r2SCAN+rVV10 run on uncovered (110) face of molybdenum, C atom (in C12H11Mo; bonded to H, 2 C and Mo, and to Mo of the surface; C-C 1.43 to 1.45 Å, C-Mo 2.22 Å, C-surface Mo 2.35 Å) of reacted Mo(C6H6)2 (split into C12H11Mo (on Mo) and H (on Mo)), at a coverage of 0.89/nm² (remark: other products may be lower) finished: internuclear distance of the carbon-hydrogen bond = 1.16 angstrom, vertical offset Δz from the highest non-H atom of the pre-adsorption surface = 2.3 angstrom
rev-vdW-DF2 with HSE06 band edges run on 4H-SiC in P63mc, Mo on Si's site, on the 2a site with 4 C neighbours at a mean 1.88 Å, with the pure elements as reservoirs (remark: not checked against measurements) finished: E_form (E_F at midgap) = 4.16 eV, q minimizing the formation energy E_f(q) at E_F = E_g/2 above the VBM = 0.00 e
r2SCAN+rVV10 run on bare Cu(100), butanethiol adsorbed, 1.01 nm² cell finished: molecular adsorption energy, E(surface + molecule) − E(surface) − E(molecule) = -1.25 eV
HSE06 on r2SCAN geometries run on non-crystalline In–Ga–Zn oxide with [In]:[Ga]:[Zn] = 1:1:4, O atom (neighbours Zn at 1.92 Å (which has 4 O), Zn at 1.97 Å (4 O), In at 2.09 Å (4 O), In at 2.34 Å (6 O); 2.88 Å from the defect) at an O vacancy holding one H (charge +1; as H on metal; the missing O was bonded to 1 In, 1 Ga and 2 Zn; nearest metals Ga at 1.9 Å, Zn at 2.0 Å, In at 2.5 Å, Zn at 2.6 Å and Zn at 3.3 Å) (remark: such values missed their lab check; a learned potential made the glass) finished: electric quadrupole coupling constant C_Q of the O-17 nucleus = 4.56 MHz, electric-field-gradient (EFG) asymmetry η = 0.33
r2SCAN ΔSCF run on amorphous InGaZnO4 of low density (5.53 g/cm³), O atom (neighbours Ga at 1.87 Å (which has 5 O), In at 2.06 Å (5 O), In at 2.22 Å (5 O); 2.8 Å from the defect) at an O vacancy holding two H (charge 0; as two H on metals; the missing O was bonded to 1 In and 2 Ga; nearest metals Ga at 1.6 Å, In at 2.2 Å, Ga at 2.5 Å, Zn at 2.9 Å and Ga at 3.6 Å) (remark: not checked against measurements; a learned potential made the glass) finished: core-electron binding energy shift ΔCEBE of O 1s from the O mean in the defect-free film = -0.44 eV
r2SCAN run on elemental silicon, C(i) center finished: r_min(C–Si), charge state q = +1 = 1.77 angstrom, r_min(C–Si), charge state q = -1 = 1.77 angstrom
r2SCAN run on non-crystalline In–Ga–Zn oxide with [In]:[Ga]:[Zn] = 2:3:1, In atom (bonded to 5 O at 2.13 to 2.18 Å), sample 1, generated by quenching, no defect introduced (remark: such values missed their lab check, which had only other elements; a learned potential made the glass) finished: quadrupole coupling constant C_Q of ¹¹⁵In = -152 MHz, electric-field-gradient (EFG) asymmetry η = 0.64
PBE0-D3(BJ)//ωB97X-D3(BJ) run on gaseous Mo(cod)(CO), name: carbonyl(1,5-cyclooctadiene)molybdenum (remark: not checked against measurements) finished: ionisation energy (vertical) = 6.12 eV, adiabatic ionisation energy = 5.75 eV, vertical EA = 0.32 eV, EA_ad = 0.92 eV, E(neutral) − E(anion) at the anion's equilibrium geometry = 1.46 eV
CCSD(T)//ωB97X-D3(BJ) run on gas-phase ion-pair formation e⁻ + InHMe2 → InHMe⁺ + CH3⁻ + e⁻ (remark: not checked against measurements) finished: 0 K thermochemical limit for the reaction = 8.92 eV
RPBE on rescaled r2SCAN geometries run on Rh in Fm-3m, free-standing 0.67 nm thick (110) film, 5 atomic layers, with 9.8 N atoms/nm² adsorbed in an ordered layer on the top face (remark: functionals differ widely on its moments) finished: Fermi-level DOS normalized per conductor atom = 1.90 states/(eV atom)
optB88-vdW//r2SCAN+rVV10 run on clean (110) facet of W, reaction [C4H11O3P]* + Ru(tmm)(CO)3 → [C4H11O3P]Ru(tmm)(CO)2* + CO (Ru(tmm)(CO)3 = tricarbonyl(trimethylenemethane)ruthenium) at a full inhibitor layer of butylphosphonic acid (bound by BuPO3H2 → PC4H10O3* + ½ H2; 5.4 per nm²), simulation cell cross-section 1.48 nm² (remark: not checked against measurements; from a constrained structure, not a true saddle) finished: ΔE‡ relative to the separated reactants = 6.11 eV, E_a from the adsorbed state = 6.71 eV
harmonic transition-state theory on optB88-vdW//rev-vdW-DF2 run on dissociation of adsorbed SiClOCH3 into adsorbed CH3O and SiCl on the Si-terminated TaSi2(10-12) surface (remark: the same calculation in rev-vdW-DF2 missed its lab check on barriers) finished: log10 of the forward rate constant in s⁻¹ at 200 °C = 12.4, log10 of the forward rate constant in s⁻¹ at 300 °C = 12.5, log10 of the forward rate constant in s⁻¹ at 400 °C = 12.6, common logarithm of the rate constant of the back reaction in s⁻¹ per site, at 300 °C and unit coverages = 8.2